an isolated pair of neutral O and Ar atoms, lowest electronic state found, spin-unrestricted by scalar-relativistic ωB97M-V (remark: unlike r2SCAN's) -> excess of α over β electrons at an interatomic distance of 0.15 Å 0.00, excess of α over β electrons at an interatomic distance of 0.2 Å 0.00, excess of α over β electrons at an interatomic distance of 0.25 Å 0.00, excess of α over β electrons at an interatomic distance of 0.3 Å 0.00, excess of α over β electrons at an interatomic distance of 0.35 Å 0.00
isolated system of one neutral zirconium atom and one neutral lutetium atom, most stable electronic state found within the spin-unrestricted approach by scalar-relativistic MP2 (remark: unlike r2SCAN's) -> excess of α over β electrons at an interatomic distance of 1.6 Å 1
isolated Ne⁰–Ne⁰ atom pair, most stable electronic state found within the spin-unrestricted approach by scalar-relativistic PBE0 (remark: unlike r2SCAN's) -> excess of α over β electrons at an interatomic distance of 0.4 Å 0.00
an isolated pair of neutral Sb and W atoms, lowest electronic state found, spin-unrestricted by scalar-relativistic r2SCAN -> excess of α over β electrons at an interatomic distance of 1.8 Å 3, excess of α over β electrons at an interatomic distance of 2 Å 3
an isolated pair of neutral S and Y atoms, lowest electronic state found, spin-unrestricted by scalar-relativistic r2SCAN -> excess of α over β electrons at an interatomic distance of 1.1 Å 3, excess of α over β electrons at an interatomic distance of 1.2 Å 3, excess of α over β electrons at an interatomic distance of 1.3 Å 3, excess of α over β electrons at an interatomic distance of 1.4 Å 1, excess of α over β electrons at an interatomic distance of 1.5 Å 1, excess of α over β electrons at an interatomic distance of 1.6 Å 1
isolated system of one neutral cadmium atom and one neutral lutetium atom, most stable electronic state found within the spin-unrestricted approach by scalar-relativistic MP2 (remark: unlike r2SCAN's) -> excess of α over β electrons at an interatomic distance of 2 Å 1
an isolated pair of neutral Ca and Ag atoms, lowest electronic state found, spin-unrestricted by scalar-relativistic r2SCAN -> excess of α over β electrons at an interatomic distance of 0.25 Å 1, excess of α over β electrons at an interatomic distance of 0.3 Å 1, excess of α over β electrons at an interatomic distance of 0.35 Å 1, excess of α over β electrons at an interatomic distance of 0.4 Å 1, excess of α over β electrons at an interatomic distance of 0.45 Å 1, excess of α over β electrons at an interatomic distance of 0.5 Å 3
isolated system of one neutral helium atom and one neutral thallium atom, most stable electronic state found within the spin-unrestricted approach by scalar-relativistic r2SCAN -> excess of α over β electrons at an interatomic distance of 2.4 Å 1, excess of α over β electrons at an interatomic distance of 2.6 Å 1, excess of α over β electrons at an interatomic distance of 2.8 Å 1
an isolated pair of neutral Be and Pt atoms, lowest electronic state found, spin-unrestricted by scalar-relativistic MP2 (remark: unlike r2SCAN's) -> excess of α over β electrons at an interatomic distance of 0.25 Å 0.00
an isolated pair of neutral Be and Ag atoms, lowest electronic state found, spin-unrestricted by scalar-relativistic r2SCAN -> excess of α over β electrons at an interatomic distance of 0.125 Å 3, excess of α over β electrons at an interatomic distance of 0.15 Å 3, excess of α over β electrons at an interatomic distance of 0.2 Å 3, excess of α over β electrons at an interatomic distance of 0.25 Å 1, excess of α over β electrons at an interatomic distance of 0.3 Å 1, excess of α over β electrons at an interatomic distance of 0.35 Å 1
isolated system of one neutral beryllium atom and one neutral aluminum atom, most stable electronic state found within the spin-unrestricted approach by scalar-relativistic r2SCAN (remark: spin-contaminated, so the true ground state's may differ) -> excess of α over β electrons at an interatomic distance of 2 Å 1, excess of α over β electrons at an interatomic distance of 2.2 Å 1
isolated system of one neutral zirconium atom and one neutral thallium atom, most stable electronic state found within the spin-unrestricted approach by scalar-relativistic Hartree-Fock (remark: unlike r2SCAN's) -> excess of α over β electrons at an interatomic distance of 1.6 Å 5, excess of α over β electrons at an interatomic distance of 1.8 Å 5, excess of α over β electrons at an interatomic distance of 2 Å 5
isolated Cl⁰–Cl⁰ atom pair, most stable electronic state found within the spin-unrestricted approach by scalar-relativistic ωB97M-V (remark: unlike r2SCAN's) -> excess of α over β electrons at an interatomic distance of 0.15 Å 0.00, excess of α over β electrons at an interatomic distance of 0.2 Å 0.00, excess of α over β electrons at an interatomic distance of 0.25 Å 0.00, excess of α over β electrons at an interatomic distance of 0.3 Å 0.00
isolated system of one neutral yttrium atom and one neutral lutetium atom, most stable electronic state found within the spin-unrestricted approach by scalar-relativistic LDA (remark: unlike r2SCAN's) -> excess of α over β electrons at an interatomic distance of 1.2 Å 0.00, excess of α over β electrons at an interatomic distance of 1.8 Å 0.00, excess of α over β electrons at an interatomic distance of 2.2 Å 0.00
isolated system of one neutral nitrogen atom and one neutral mercury atom, most stable electronic state found within the spin-unrestricted approach by scalar-relativistic LDA (remark: unlike r2SCAN's) -> excess of α over β electrons at an interatomic distance of 1.8 Å 1
isolated system of one neutral boron atom and one neutral chromium atom, most stable electronic state found within the spin-unrestricted approach by scalar-relativistic Hartree-Fock (remark: unlike r2SCAN's) -> excess of α over β electrons at an interatomic distance of 0.45 Å 3, excess of α over β electrons at an interatomic distance of 0.5 Å 3
isolated system of one neutral germanium atom and one neutral lead atom, most stable electronic state found within the spin-unrestricted approach by scalar-relativistic r2SCAN (remark: spin-contaminated, so the true ground state's may differ) -> excess of α over β electrons at an interatomic distance of 0.4 Å 0.00, excess of α over β electrons at an interatomic distance of 0.45 Å 0.00
isolated system of one neutral selenium atom and one neutral hafnium atom, most stable electronic state found within the spin-unrestricted approach by scalar-relativistic LDA (remark: unlike r2SCAN's) -> excess of α over β electrons at an interatomic distance of 0.9 Å 0.00, excess of α over β electrons at an interatomic distance of 1.3 Å 2, excess of α over β electrons at an interatomic distance of 1.4 Å 0.00
an isolated pair of neutral Zr and Re atoms, lowest electronic state found, spin-unrestricted by scalar-relativistic r2SCAN -> excess of α over β electrons at an interatomic distance of 1.4 Å 1, excess of α over β electrons at an interatomic distance of 1.5 Å 1, excess of α over β electrons at an interatomic distance of 1.6 Å 1, excess of α over β electrons at an interatomic distance of 1.8 Å 1, excess of α over β electrons at an interatomic distance of 2 Å 1
isolated system of one neutral fluorine atom and one neutral iron atom, most stable electronic state found within the spin-unrestricted approach by scalar-relativistic ωB97M-V (remark: unlike r2SCAN's) -> excess of α over β electrons at an interatomic distance of 0.4 Å 1
an isolated pair of neutral Zr and Hg atoms, lowest electronic state found, spin-unrestricted by scalar-relativistic r2SCAN -> excess of α over β electrons at an interatomic distance of 1.5 Å 4, excess of α over β electrons at an interatomic distance of 1.6 Å 4, excess of α over β electrons at an interatomic distance of 1.8 Å 4, excess of α over β electrons at an interatomic distance of 2 Å 4, excess of α over β electrons at an interatomic distance of 2.2 Å 4, excess of α over β electrons at an interatomic distance of 2.4 Å 4
isolated system of one neutral helium atom and one neutral osmium atom, most stable electronic state found within the spin-unrestricted approach by scalar-relativistic Hartree-Fock (remark: unlike r2SCAN's) -> excess of α over β electrons at an interatomic distance of 0.35 Å 2, excess of α over β electrons at an interatomic distance of 0.4 Å 2, excess of α over β electrons at an interatomic distance of 0.45 Å 2, excess of α over β electrons at an interatomic distance of 0.5 Å 2, excess of α over β electrons at an interatomic distance of 0.6 Å 2, excess of α over β electrons at an interatomic distance of 0.7 Å 2
isolated system of one neutral magnesium atom and one neutral silver atom, most stable electronic state found within the spin-unrestricted approach by scalar-relativistic r2SCAN -> excess of α over β electrons at an interatomic distance of 0.5 Å 3, excess of α over β electrons at an interatomic distance of 0.6 Å 1, excess of α over β electrons at an interatomic distance of 0.7 Å 1, excess of α over β electrons at an interatomic distance of 0.8 Å 3, excess of α over β electrons at an interatomic distance of 0.9 Å 3, excess of α over β electrons at an interatomic distance of 1.2 Å 1
isolated system of one neutral xenon atom and one neutral osmium atom, most stable electronic state found within the spin-unrestricted approach by scalar-relativistic LDA (remark: unlike r2SCAN's) -> excess of α over β electrons at an interatomic distance of 2.2 Å 2, excess of α over β electrons at an interatomic distance of 2.4 Å 2
isolated system of one neutral cobalt atom and one neutral lutetium atom, most stable electronic state found within the spin-unrestricted approach by scalar-relativistic r2SCAN -> excess of α over β electrons at an interatomic distance of 0.9 Å 0.00, excess of α over β electrons at an interatomic distance of 1 Å 0.00, excess of α over β electrons at an interatomic distance of 1.1 Å 0.00, excess of α over β electrons at an interatomic distance of 1.2 Å 0.00, excess of α over β electrons at an interatomic distance of 1.4 Å 0.00, excess of α over β electrons at an interatomic distance of 1.5 Å 0.00
isolated system of one neutral magnesium atom and one neutral krypton atom, most stable electronic state found within the spin-unrestricted approach by scalar-relativistic PBE0 (remark: unlike r2SCAN's) -> excess of α over β electrons at an interatomic distance of 0.3 Å 2, excess of α over β electrons at an interatomic distance of 0.35 Å 2, excess of α over β electrons at an interatomic distance of 0.4 Å 2, excess of α over β electrons at an interatomic distance of 0.45 Å 2, excess of α over β electrons at an interatomic distance of 0.5 Å 2, excess of α over β electrons at an interatomic distance of 0.6 Å 2
isolated system of one neutral boron atom and one neutral bromine atom, most stable electronic state found within the spin-unrestricted approach by scalar-relativistic LDA (remark: unlike r2SCAN's) -> excess of α over β electrons at an interatomic distance of 0.7 Å 0.00
isolated system of one neutral nitrogen atom and one neutral cesium atom, most stable electronic state found within the spin-unrestricted approach by scalar-relativistic r2SCAN -> excess of α over β electrons at an interatomic distance of 0.5 Å 0.00, excess of α over β electrons at an interatomic distance of 0.7 Å 0.00, excess of α over β electrons at an interatomic distance of 0.8 Å 0.00, excess of α over β electrons at an interatomic distance of 0.9 Å 0.00, excess of α over β electrons at an interatomic distance of 1 Å 0.00, excess of α over β electrons at an interatomic distance of 1.1 Å 0.00
isolated system of one neutral sodium atom and one neutral mercury atom, most stable electronic state found within the spin-unrestricted approach by scalar-relativistic Hartree-Fock (remark: unlike r2SCAN's) -> excess of α over β electrons at an interatomic distance of 0.7 Å 3
isolated system of one neutral boron atom and one neutral neon atom, most stable electronic state found within the spin-unrestricted approach by scalar-relativistic r2SCAN -> excess of α over β electrons at an interatomic distance of 1.2 Å 1, excess of α over β electrons at an interatomic distance of 1.3 Å 1, excess of α over β electrons at an interatomic distance of 1.4 Å 1, excess of α over β electrons at an interatomic distance of 1.5 Å 1, excess of α over β electrons at an interatomic distance of 1.6 Å 1, excess of α over β electrons at an interatomic distance of 1.8 Å 1
isolated system of one neutral sodium atom and one neutral barium atom, most stable electronic state found within the spin-unrestricted approach by scalar-relativistic r2SCAN (remark: spin-contaminated, so the true ground state's may differ) -> excess of α over β electrons at an interatomic distance of 2.8 Å 1, excess of α over β electrons at an interatomic distance of 3 Å 1
isolated system of one neutral beryllium atom and one neutral calcium atom, most stable electronic state found within the spin-unrestricted approach by scalar-relativistic r2SCAN -> excess of α over β electrons at an interatomic distance of 0.3 Å 2, excess of α over β electrons at an interatomic distance of 0.35 Å 0.00, excess of α over β electrons at an interatomic distance of 0.4 Å 0.00, excess of α over β electrons at an interatomic distance of 0.45 Å 2, excess of α over β electrons at an interatomic distance of 0.5 Å 2, excess of α over β electrons at an interatomic distance of 0.6 Å 2